DFT results

ZrNiIrAl (F-43m) | r2SCAN meta-GGA | bulk over shear modulus 2.88 | longitudinal sound speed 5.27 km/s | transverse sound speed 2.57 km/s | mean sound speed 2.89 km/s | Debye temperature 347 K | minimum lattice thermal conductivity 0.95 W/(m K)
PuNaRbCl6 (P-31c) | r2SCAN+U | formation energy -2.13 eV per atom
PaPbCl6 (C2/m) | r2SCAN+rVV10 | nearest neighbours (Pa–Cl) 2.64 Å | nearest neighbours (Pb–Cl) 2.87 Å
PdNiAs4 (P2_1/c) | r2SCAN meta-GGA | calculated band gap 0.00 eV
CsGaSe2-mC64 (C2/c) | r2SCAN+rVV10 | elastic constant (C46) 0.0 GPa
AgBSe2 (C2/c) | r2SCAN+rVV10 | electrons per atom (filled shells, Ag 4d) 9.9 | band centre from the valence band top (filled shells, Ag 4d) -3.98 eV | electrons per atom (filled shells, B 2p) 2.3 | electrons per atom (filled shells, Se 4p) 4.3 | band centre from the valence band top (filled shells, Se 4p) -3.61 eV
Cu2Pd2Ta (C2/m) | r2SCAN meta-GGA | bulk modulus 201 GPa
NaLi3CoTeO6 (C2) | r2SCAN+U | distance to the next valence band of its spin 0.10 eV
GdNiGeSi (Cmcm) | r2SCAN meta-GGA | electrons per atom (filled shells, Gd 5d) 2.3 | band centre from the Fermi level (filled shells, Gd 5d) -2.99 eV | electrons per atom (filled shells, Gd 4f) 7.1 | band centre from the Fermi level (filled shells, Gd 4f) -5.28 eV | electrons per atom (filled shells, Ni 3d) 8.9 | band centre from the Fermi level (filled shells, Ni 3d) -2.62 eV
C6H3CsN2O6 (P-1) | r2SCAN+rVV10 | shear modulus 8.2 GPa | Young's modulus 21.7 GPa | Poisson ratio 0.33 | density 2.67 g/cm³ | hydrostatic bulk modulus 17.6 GPa | universal anisotropy index 7.3
LaP3O9 (Cc) | r2SCAN meta-GGA | formation energy -2.70 eV per atom
RuLa2Si3 (Fmmm) | r2SCAN meta-GGA | absorption of a small sphere in water (400 to 700 nm) 14 μm²/μm³ | absorption of a small sphere in water (700 to 1350 nm) 6.6 μm²/μm³
Cr3InMg2S8 (R-3m) | r2SCAN meta-GGA | net magnetic moment 0.00 μB per atom
Zn5AuLa6 (Immm) | r2SCAN meta-GGA | reflectance (450 nm) 62 % | reflectance (550 nm) 64 % | reflectance (633 nm) 58 % | reflectance (650 nm) 58 %
Na2CaHfSe4 (P2/m) | r2SCAN meta-GGA | mean Bader basin volume (Na) 9.7 Å³ | mean Bader basin volume (Ca) 13.3 Å³ | mean Bader basin volume (Hf) 13.7 Å³ | mean Bader basin volume (Se) 37.3 Å³
Zn10Fe3 (Fmm2) | r2SCAN meta-GGA | net magnetic moment 0.55 μB per atom